Computed values

## interstitial Ni atom in OSG (SiCOH) with two methyl groups per three Si atoms, net charge +2, mean of per-cell minimum-energy sites
r2SCAN results
remark: this method missed its lab check; the glass is a bond-switching model
first-neighbour distance of the Ni atom: 2.02 Å

## gallium monoarsenide in F-43m, #216, interstitial Ni at the core of the 90° Shockley partial dislocation with As core atoms, Burgers vector 1/6⟨112⟩, line along ⟨110⟩, glide plane (111), core structure: glide set, with the double-period reconstruction, one defect per 16.0 Å of line
r2SCAN results
shortest bond length of Ni at the dislocation core in the -1 charge state: 2.23 Å
Löwdin charge on Ni at the dislocation core in charge state -1: 0.65 e
Hirshfeld μ(Ni), core site, charge state -1: 0.53 μB
distance from the dislocation core center to the most stable site, q = -1: 1.4 Å
percentage excess in Voronoi volume, in the pristine core, at its preferred site in charge state -1: 1.8 %

## gallium monophosphide in F-43m, #216, interstitial Ni at the core of the 30° Shockley partial dislocation with P core atoms, Burgers vector 1/6⟨112⟩, line along ⟨110⟩, glide plane (111), core structure: glide set, with its core atoms paired along the line, one defect per 15.4 Å of line
r2SCAN results
shortest bond length of Ni at the dislocation core in the -1 charge state: 2.14 Å
Löwdin charge on Ni at the dislocation core in charge state -1: 0.65 e
Hirshfeld μ(Ni), core site, charge state -1: 0.63 μB
distance from the dislocation core center to the most stable site, q = -1: 0.7 Å
percentage excess in Voronoi volume, in the pristine core, at its preferred site in charge state -1: 1.3 %

## elemental silicon in Fd-3m, #227, Ni substituting for Si at the interstitial-type Frank partial, Burgers vector 1/3⟨111⟩, line along ⟨110⟩, fault plane (111), core structure: 5/7 ring, with every atom fourfold, one defect per 15.4 Å of line
r2SCAN results
shortest bond length of Ni at the dislocation core in the 0 charge state: 2.22 Å
Löwdin charge on Ni at the dislocation core in charge state 0: 0.55 e
distance from the dislocation core center to the most stable site, q = 0: 1.1 Å
percentage excess in Voronoi volume, in the pristine core, at its preferred site in charge state 0: -3.9 %